The recoil ejection of O from the surface of clean MgO(100) surface (one trajectory, outermost O atom with 5 O-Mg bonds to the surface given 13.41 eV at 50° from the outward surface normal, random unshadowed azimuth, cell area 1.41 nm², T = 0 K) was studied in r2SCAN molecular dynamics, where its local magnetic moment in the atomic spheres of the O at 55.8 fs equals 1.01 μ_B and its local magnetic moment in the atomic spheres of the O at 67.3 fs equals 1.10 μ_B.
The recoil ejection of O from the surface of bare a-Al2O3 (outward normal impulse on the oxygen atom, bound to the surface via 3 aluminum neighbors and recessed 0.71 Å from the highest atom, recoil energy 12.44 eV, one trajectory in a 1.11 nm² cell at 0 K) was studied in r2SCAN molecular dynamics (remark: a learned potential made the glass), where its local magnetic moment in the atomic spheres of the O at 4.48 fs equals 0.00 μ_B, its local magnetic moment in the atomic spheres of the O at 9.44 fs equals 0.00 μ_B, its local magnetic moment in the atomic spheres of the O at 14.34 fs equals 0.00 μ_B, its local magnetic moment in the atomic spheres of the O at 21.62 fs equals 0.46 μ_B, its local magnetic moment in the atomic spheres of the O at 30.29 fs equals 1.20 μ_B and its local magnetic moment in the atomic spheres of the O at 40.03 fs equals 1.32 μ_B.
Within r2SCAN molecular dynamics, the recoil ejection of O from the surface of initially bare W(110), then modified (added O: 10.6 per nm²) (kick along the outward normal to the O atom, which has 3 O-W bonds to the surface and is outermost, 0.85 nm² cell at 0 K, one trajectory after a recoil of 7.486 eV) is found to have a local magnetic moment in the atomic spheres of the O at 5.9 fs of 0.00 μ_B, a local magnetic moment in the atomic spheres of the O at 13.4 fs of 0.00 μ_B, a local magnetic moment in the atomic spheres of the O at 24.58 fs of 1.16 μ_B, a local magnetic moment in the atomic spheres of the O at 37.37 fs of 1.34 μ_B and a local magnetic moment in the atomic spheres of the O at 58.37 fs of 1.45 μ_B.
Within r2SCAN molecular dynamics, the recoil ejection of O from the surface of fluorinated anatase TiO2(101), with 5.2 terminal F and 5.2 bridging F per nm² (outward normal impulse on the oxygen atom, bound to the surface via 3 titanium neighbors and recessed 1.99 Å from the highest atom, recoil energy 11.64 eV, one trajectory in a 1.16 nm² cell at 0 K) is found to have a local magnetic moment in the atomic spheres of the O at 61.01 fs of 1.38 μ_B and a local magnetic moment in the atomic spheres of the O at 88.01 fs of 1.55 μ_B.